| compound | system | functional | remark | result |
|---|---|---|---|---|
| SiCl4 on the 2×1 reconstructed Ge(100) surface terminated by one H per dimer atom | coverage 0.78 per nm², intact | ωB97M-V//r²SCAN+rVV10 | not checked against measurements | adsorption energy (negative if bound) -0.44 eV |
| Al(NMe2)3 adsorbed on Si0.5Ge0.5(100)-(2×1), with one H on each dimer atom | coverage 0.82 per nm², intact | ωB97M-V//r²SCAN+rVV10 | not checked against measurements; one random arrangement of the alloy; counts from the monomer, though the vapour can be largely dimers; at best metastable, as a reacted form is lower in r2SCAN+rVV10 | adsorption energy (negative if bound) -0.73 eV |
| dicobalt hexacarbonyl tert-butylacetylene adsorbed on bare anatase TiO2(101) | coverage 0.52 per nm², intact | RPBE-D3//r²SCAN+rVV10 | not checked against measurements | adsorption energy (negative if bound) -0.96 eV |
| MeNH2 adsorbed on amorphous HfO2 with 6.7 OH per nm² | coverage 0.84 per nm², intact | rev-vdW-DF2//r²SCAN+rVV10 | not checked against measurements; one small patch, and a learned potential made the glass | adsorption energy (negative if bound) -1.10 eV |
| SiH4 on F/Ir(111) at an F precoverage of 13.6 atoms/nm² | 1.03 nm² cell | optB88-vdW//rev-vdW-DF2 | the same calculation in rev-vdW-DF2 missed its lab check on clean surfaces; an adsorbed state may be short-lived; it may split as it lands | adsorption energy (negative if bound) -1.49 eV |
| CH4 adsorbed on a free monolayer of MoS2 | coverage 0.72 per nm², intact | ωB97M-V//r²SCAN+rVV10 | not checked against measurements | adsorption energy (negative if bound) -0.14 eV |
| CH2NH on Co/Si-terminated CoSi2(110) | - | optB88-vdW//rev-vdW-DF2 | the same calculation in rev-vdW-DF2 missed its lab check | adsorption energy (negative if bound) -2.00 eV; formation energy (against CH4(g), NH3(g) and H2(g)) 0.35 eV |
| SiMe3(NHSiMe3) adsorbed on fluorinated wurtzite ZnO(10-10), with 11.9 F per nm² | coverage 0.50 per nm², intact | RPBE-D3//r²SCAN+rVV10 | not checked against measurements; the surface is metastable, as it has a lower form; a bond of the surface opens | adsorption energy (negative if bound) -1.59 eV |